Computed values

| Formula | Case | Method | Remark | Result |
|---|---|---|---|---|
| amorphous SiO2 with 4.1 F per nm² | Cl atom (bonded to Zr; one of 4 alike) of intact adsorbed ZrCl4, coverage 0.69 per nm² | r²SCAN ΔSCF on r²SCAN+rVV10 geometries | its lab check passed, but had no case like this; one small patch, and a learned potential made the glass; the surface is metastable, as it has a lower form | E$_{B}$(Cl 2p3/2) (adsorbate-free surface E$_{vac}$ = 0, calibrated to one experimental line) 205.23 eV |
| pristine molybdenum (110) substrate | Cl atom (bonded to 3 Mo of the surface; one of 3 alike) of reacted NbCl5 (split into Cl2Nb (on Mo) and 3 × Cl (on Mo)), surface concentration Γ = 0.89 nm⁻² | r²SCAN ΔSCF on r²SCAN+rVV10 geometries | its lab check passed, but had no case like this; other products may be lower | Cl 2p3/2 BE (vs. E$_{F}$, one-point calibration to experiment) 199.40 eV |
| a-Ta$_{2}$O$_{5}$ with OH coverage of 4.7 nm⁻² | Cl atom (in Cl3Ti; bonded to Ti; accepting an H bond from O; one of 3 alike) of the adsorbed product of the step O-H* + TiCl4 → O-TiCl3* + HCl, surface concentration Γ = 0.79 nm⁻² | PBEsol ΔSCF on r²SCAN+rVV10 geometries | its lab check passed, but had no case like this; one small patch, and a learned potential made the glass; the surface is metastable, as it has a lower form; the product may have lower forms | E$_{B}$(Cl 2p3/2) (adsorbate-free surface E$_{vac}$ = 0, calibrated to one experimental line) 203.16 eV |
| GaN(10-10), with one F on each top Ga and one H on each top N | Cl atom (in Cl4Hf; bonded to Hf, and to Ga of the surface; accepting an H bond from N) of reacted HfCl4 (turned into Cl4FHf (with F from the slab, on F and Ga)), surface concentration Γ = 1.01 nm⁻² | PBEsol ΔSCF on r²SCAN+rVV10 geometries | its lab check passed, but had no case like this; other products may be lower | E$_{B}$(Cl 2p3/2) (adsorbate-free surface E$_{vac}$ = 0, calibrated to one experimental line) 205.29 eV |
| β-Si$_{3}$N$_{4}$(0001) slab terminated by 6.0 NH$_{2}$ and 6.0 NH per square nanometer of surface | Cl atom (in Cl5H5HfN3Si2; bonded to Si; Cl-Si 2.04 Å; one of 4 alike) of the adsorbed product of the step Hf-N-H* + Si2Cl6 → Hf-N-Si(SiCl3)Cl2* + HCl (earlier: HfCl4 binds at N-H and loses Cl as HCl, then NH3 replaces the grafted group's Cl with NH2, releasing HCl (three times); SiCl3 = trichlorosilyl), surface concentration Γ = 0.67 nm⁻² | PBEsol ΔSCF on r²SCAN+rVV10 geometries | its lab check passed, but had no case like this; the product may have lower forms | E$_{B}$(Cl 2p3/2) (adsorbate-free surface E$_{vac}$ = 0, calibrated to one experimental line) 203.33 eV |
| clean TiN(100) surface | Cl atom (bonded to W, and to Ti of the surface; Cl-W 2.41 Å, Cl-surface Ti 2.43 Å; one of 2 alike) of intact adsorbed WOCl4, surface concentration Γ = 0.86 nm⁻² | PBEsol ΔSCF on r²SCAN+rVV10 geometries | its lab check passed, but had no case like this | Cl 2p3/2 BE (vs. E$_{F}$, one-point calibration to experiment) 199.34 eV |
| Pt(111), with a quarter layer of O in fcc hollows (2×2) | Cl atom (bonded to Pt of the surface) of reacted SiMe3Cl (split into C3H9Si (on O) and Cl (on Pt)), coverage 0.94 per nm² | r²SCAN ΔSCF on r²SCAN+rVV10 geometries | its lab check passed, but had no case like this; other products may be lower | Cl 2p3/2 BE (vs. E$_{F}$, one-point calibration to experiment) 196.78 eV |
| clean monoclinic ZrO$_{2}$($\bar{1}$11) surface | Cl atom (in Cl5W; bonded to W; Cl-W 2.27 Å; one of 2 alike) of reacted WCl6 (split into Cl5W (on O and Zr) and Cl (on Zr)), surface concentration Γ = 0.75 nm⁻² | HSE06 ΔSCF on r²SCAN+rVV10 geometries | its lab check passed, but had no case like this; other products may be lower; less sure, as electrons probably drifted into a level that the hole pulls down | E$_{B}$(Cl 2p3/2) (adsorbate-free surface E$_{vac}$ = 0, calibrated to one experimental line) 204.78 eV |
| Ir(111), with a quarter layer of O in fcc hollows (2×2) | Cl atom (bonded to Al, and to Ir of the surface) of intact adsorbed AlMeCl2, coverage 0.98 per nm² | PBEsol ΔSCF on r²SCAN+rVV10 geometries | its lab check passed, but had no case like this; at best metastable, as a reacted form is lower | Cl 2p3/2 BE (vs. E$_{F}$, one-point calibration to experiment) 198.45 eV |
| pristine surface of amorphous Al$_{2}$O$_{3}$ | Cl atom (in BCl2; bonded to B, and to Al of the surface) of reacted BCl3 (split into BCl2 (on Al and O) and Cl (on Al)), surface concentration Γ = 0.90 nm⁻² | PBEsol ΔSCF on r²SCAN+rVV10 geometries | its lab check passed, but had no case like this; one small patch, and a learned potential made the glass; other products may be lower | E$_{B}$(Cl 2p3/2) (adsorbate-free surface E$_{vac}$ = 0, calibrated to one experimental line) 205.82 eV |
| AlN(0001) with 3/4 ML of F (1 ML = one per top-layer Al atom) | Cl atom (bonded to Si, and to Al of the surface) of intact adsorbed SiMe3Cl, surface concentration Γ = 1.00 nm⁻² | PBEsol ΔSCF on r²SCAN+rVV10 geometries | its lab check passed, but had no case like this; the slab has an unscreened polarization field; the slab's own field lowers the top's lines by roughly 0.55 eV against the substrate's; at best metastable, as a reacted form is lower; a bond of the surface opens | E$_{B}$(Cl 2p3/2) (adsorbate-free surface E$_{vac}$ = 0, calibrated to one experimental line) 206.59 eV |
| bare bixbyite In2O3(111) | Cl atom (in Cl2HSi; bonded to Si; Cl-Si 2.11 Å) of reacted SiHCl3 (split into Cl2HSi (on O) and Cl (on In)), coverage 0.56 per nm² | PBEsol ΔSCF on r²SCAN+rVV10 geometries | its lab check passed, but had no case like this; other products may be lower | E$_{B}$(Cl 2p3/2) (adsorbate-free surface E$_{vac}$ = 0, calibrated to one experimental line) 205.66 eV |
| Cl-terminated Si(100)-(2×1) (one Cl per dimer atom) | surface Cl atom (bonded to Ta of the adsorbate; 2.2 Å above the adsorbate-free surface's top heavy atom) beside reacted TaF5 (turned into ClF5Ta (with Cl from the slab, on Si)), surface concentration Γ = 0.85 nm⁻² | r²SCAN ΔSCF on r²SCAN+rVV10 geometries | its lab check passed, but had no case like this; other products may be lower | E$_{B}$(Cl 2p3/2) (adsorbate-free surface E$_{vac}$ = 0, calibrated to one experimental line) 204.50 eV |
| hydroxylated hexagonal (wurtzite) ZnO(10$\bar{1}$0) with terminal OH at 3.0, bridging OH at 3.0 and H$_{2}$O at 3.0 per nm² | Cl atom (in Cl3Si; bonded to Si; one of 3 alike) of the adsorbed product of the step O-H* + SiCl4 → O-SiCl3* + HCl, surface concentration Γ = 0.75 nm⁻² | HSE06 ΔSCF on r²SCAN+rVV10 geometries | its lab check passed, but had no case like this; the product may have lower forms | E$_{B}$(Cl 2p3/2) (adsorbate-free surface E$_{vac}$ = 0, calibrated to one experimental line) 204.89 eV |
| clean Si$_{0.5}$Ge$_{0.5}$(100)-p(2×2) with buckled dimers | Cl atom (bonded to Si of the surface) of reacted SiCl4 (split into Cl3Si (on Ge) and Cl (on Si)), surface concentration Γ = 0.82 nm⁻² | PBEsol ΔSCF on r²SCAN+rVV10 geometries | its lab check passed, but had no case like this; one random arrangement of the alloy; other products may be lower | E$_{B}$(Cl 2p3/2) (adsorbate-free surface E$_{vac}$ = 0, calibrated to one experimental line) 203.81 eV |
| clean In$_{0.5}$Ga$_{0.5}$As(110) surface | Cl atom (in Cl5Si2; bonded to Si; one of 5 alike) of reacted Si2Cl6 (split into Cl5Si2 (on As) and Cl (on Ga)), surface concentration Γ = 0.69 nm⁻² | PBEsol ΔSCF on r²SCAN+rVV10 geometries | its lab check passed, but had no case like this; the alloy is an ordered stand-in; other products may be lower | E$_{B}$(Cl 2p3/2) (adsorbate-free surface E$_{vac}$ = 0, calibrated to one experimental line) 205.05 eV |
| a-HfO$_{2}$ with OH coverage of 6.7 nm⁻² | Cl atom (bonded to Sn, and to Hf of the surface) of intact adsorbed SnCl4, surface concentration Γ = 0.84 nm⁻² | PBEsol ΔSCF on r²SCAN+rVV10 geometries | its lab check passed, but had no case like this; one small patch, and a learned potential made the glass | E$_{B}$(Cl 2p3/2) (adsorbate-free surface E$_{vac}$ = 0, calibrated to one experimental line) 203.19 eV |
| pristine tungsten (110) substrate | Cl atom (bonded to 3 W of the surface) of the adsorbed product of the step AlCl3 → AlCl2* + Cl*, surface concentration Γ = 0.88 nm⁻² | r²SCAN ΔSCF on r²SCAN+rVV10 geometries | its lab check passed, but had no case like this; the product may have lower forms | Cl 2p3/2 BE (vs. E$_{F}$, one-point calibration to experiment) 199.58 eV |
| pristine silver (111) substrate | Cl atom (bonded to 3 Ag of the surface) of the adsorbed product of the step MoO2Cl2 → MoO2Cl* + Cl*, surface concentration Γ = 0.87 nm⁻² | PBEsol ΔSCF on r²SCAN+rVV10 geometries | its lab check passed, but had no case like this; the product may have lower forms | Cl 2p3/2 BE (vs. E$_{F}$, one-point calibration to experiment) 197.68 eV |
| beta-Ga$_{2}$O$_{3}$ (010) (clean surface) | Cl atom (bonded to 2 Ga of the surface; one of 2 alike) of reacted SiCl4 (split into Cl2Si (on O) and 2 × Cl (on Ga)), surface concentration Γ = 0.73 nm⁻² | r²SCAN ΔSCF on r²SCAN+rVV10 geometries | its lab check passed, but had no case like this; the surface is metastable, as it has a lower form; other products may be lower | E$_{B}$(Cl 2p3/2) (adsorbate-free surface E$_{vac}$ = 0, calibrated to one experimental line) 205.41 eV |
| pristine rhodium (111) substrate | Cl atom (bonded to Si) of intact adsorbed SiMeCl3, surface concentration Γ = 1.01 nm⁻² | r²SCAN ΔSCF on r²SCAN+rVV10 geometries | its lab check passed, but had no case like this; at best metastable, as a reacted form is lower; the hole is probably overscreened in this small cell; a charge-transfer final state, so the main line may lie higher | Cl 2p3/2 BE (vs. E$_{F}$, one-point calibration to experiment) 200.60 eV |
| pristine tantalum (110) substrate | Cl atom (bonded to 3 Ta of the surface) of reacted SiMe3Cl (split into C3H9Si (on Ta) and Cl (on Ta)), surface concentration Γ = 0.81 nm⁻² | RPBE ΔSCF on r²SCAN+rVV10 geometries | its lab check passed, but had no case like this; other products may be lower | Cl 2p3/2 BE (vs. E$_{F}$, one-point calibration to experiment) 199.81 eV |
| bare zinc-blende ZnS(110) | Cl atom (bonded to Hf; one of 2 alike) of intact adsorbed HfCl4, surface concentration Γ = 0.82 nm⁻² | HSE06 ΔSCF on r²SCAN+rVV10 geometries | its lab check passed, but had no case like this | E$_{B}$(Cl 2p3/2) (adsorbate-free surface E$_{vac}$ = 0, calibrated to one experimental line) 204.18 eV |
| hydroxylated anatase TiO$_{2}$ (001) facet with 4.7 singly coordinated OH groups per nm² | Cl atom (bonded to Si) of intact adsorbed SiHCl3, surface concentration Γ = 0.78 nm⁻² | HSE06 ΔSCF on r²SCAN+rVV10 geometries | its lab check passed, but had no case like this; the real surface's full reconstruction is left out | E$_{B}$(Cl 2p3/2) (adsorbate-free surface E$_{vac}$ = 0, calibrated to one experimental line) 205.20 eV |
| adsorbate-free cubic-phase TaN(100) with structural distortion | Cl atom (bonded to Si, and to Ta of the surface; Cl-Si 2.50 Å, Cl-surface Ta 2.52 Å; one of 3 alike) of intact adsorbed Si2Cl6, surface concentration Γ = 0.65 nm⁻² | r²SCAN ΔSCF on r²SCAN+rVV10 geometries | its lab check passed, but had no case like this; the thin slab distorts; the surface is metastable, as it has a lower form; partly dissociated, with a bond stretched by over 18%; the slab is probably too thin, so it may be 0.4 eV off | Cl 2p3/2 BE (vs. E$_{F}$, one-point calibration to experiment) 199.06 eV |
| bare Co(0001) | Cl atom (bonded to 3 Co of the surface; one of 2 alike) of reacted WCl6 (split into Cl4W (on Co) and 2 × Cl (on Co)), coverage 1.19 per nm² | PBEsol ΔSCF on r²SCAN+rVV10 geometries | its lab check passed, but had no case like this; other products may be lower | Cl 2p3/2 BE (vs. E$_{F}$, one-point calibration to experiment) 198.67 eV |
| bare Cu(111) | Cl atom (bonded to C, and to Cu of the surface; one of 2 alike) of intact adsorbed CCl4, coverage 1.14 per nm² | r²SCAN ΔSCF on r²SCAN+rVV10 geometries | its lab check passed, but had no case like this; at best metastable, as a reacted form is lower | Cl 2p3/2 BE (vs. E$_{F}$, one-point calibration to experiment) 199.91 eV |
| bare Ge(100), with buckled dimers (p(2×2)) | Cl atom (in Cl3Si; bonded to Si; one of 3 alike) of the adsorbed product of the step SiCl3* → SiCl2* + Cl* (earlier: Si2Cl6 dissociates at its bond to SiCl3; SiCl3 = trichlorosilyl), coverage 0.78 per nm² | HSE06 ΔSCF on r²SCAN+rVV10 geometries | its lab check passed, but had no case like this; the product may have lower forms | E$_{B}$(Cl 2p3/2) (adsorbate-free surface E$_{vac}$ = 0, calibrated to one experimental line) 204.38 eV |
| bare Al(111) | Cl atom (in Cl3Ti; bonded to Ti) of the adsorbed product of the step TiCl4 → TiCl3* + Cl*, coverage 0.91 per nm² | RPBE ΔSCF on r²SCAN+rVV10 geometries | its lab check passed, but had no case like this; the product may have lower forms | Cl 2p3/2 BE (vs. E$_{F}$, one-point calibration to experiment) 198.39 eV |
| nitrided SiO$_{2}$ film on the Si(001) substrate | added Cl atom (bonded to 1 Si at 2.06 Å; 0.5 Å into the amorphous SiO2 from the interface) at a Si dangling bond (backed by three Si) with added Cl (charge 0; 0.4 Å into the Si from the interface) in a stack | r²SCAN ΔSCF on HSE06 geometries | atoms' shifts narrowly missed their lab check; one small model of the interface | Cl 2p3/2 BE (vs. Si VBM, calibrated to one measured peak) 198.64 eV |